tetragonal Pd2CuSn in P4/mmm
functional: r²SCAN
elastic Debye temperature θ_D: 292.0 K